Simulation summary

We ran r²SCAN on PBEsol geometries on antisite disorder in RuSi [Pm-3m] (long-range order parameter 0.75, where 1 is ordered and 0 random) (remark: the lattice partly rebuilt itself on relaxing; a cell changed shape, which a film might not allow; not fully relaxed) and found that its approximate Si share of the projected DOS at the Fermi level is 10 % and its approximate Ru share of the projected DOS at the Fermi level is 90 %.

When H randomly substituted for N in ditantalum nitride (Ta2N) [P-3m1, trigonal] (N-site fraction 9%, overall site fraction 3.0/100) is calculated with r²SCAN on PBEsol geometries, the approximate Ta share of the projected DOS at the Fermi level is 96 %, the approximate N share of the projected DOS at the Fermi level is 4 % and the approximate H share of the projected DOS at the Fermi level is 0.0 %.

We ran r²SCAN on PBEsol geometries on randomly distributed O interstitials in Ni2Al3 [P-3m1, trigonal] (defect-to-lattice-site ratio 12.0:100, DFT site search used to set the initial position) (remark: the interstitials may not be on their most stable site; many interstitials left their starting site; not fully relaxed) and found that its approximate Al share of the projected DOS at the Fermi level is 14 %, its approximate Ni share of the projected DOS at the Fermi level is 81 % and its approximate O share of the projected DOS at the Fermi level is 5 %.

We ran r²SCAN on PBEsol geometries on Ti randomly substituted for Hf in hafnium mononitride (HfN) [Fm-3m, cubic] (Hf-site fraction 24%, overall site fraction 12.0/100) and found that its approximate Hf share of the projected DOS at the Fermi level is 44 %, its approximate N share of the projected DOS at the Fermi level is 14 % and its approximate Ti share of the projected DOS at the Fermi level is 42 %.

When antisite disorder in Al3Zr [I4/mmm] (D023 structure, long-range order parameter 0.00, where 1 is ordered and 0 random) is calculated with r²SCAN on PBEsol geometries (remark: the lattice partly rebuilt itself on relaxing; a cell changed shape, which a film might not allow), the approximate Zr share of the projected DOS at the Fermi level is 73 % and the approximate Al share of the projected DOS at the Fermi level is 27 %.

When randomly distributed Pt vacancies in Pt2Al3 [P-3m1, trigonal] (Pt-site fraction 15%, overall site fraction 6.0/100) is calculated with r²SCAN on PBEsol geometries, the approximate Al share of the projected DOS at the Fermi level is 25 % and the approximate Pt share of the projected DOS at the Fermi level is 75 %.

We ran r²SCAN on PBEsol geometries on Cu randomly substituted for Al in copper dialuminide (CuAl2) [I4/mcm, tetragonal] (Al-site fraction 9%, overall site fraction 6.2/100) and found that its approximate Cu share of the projected DOS at the Fermi level is 62 % and its approximate Al share of the projected DOS at the Fermi level is 38 %.

We ran r²SCAN on PBEsol geometries on randomly placed Ta atoms on Si sites in TaSi2 [P6222] (12.2 per 100 lattice sites, or 18% of the Si sites) and found that its approximate Ta share of the projected DOS at the Fermi level is 89 % and its approximate Si share of the projected DOS at the Fermi level is 11 %.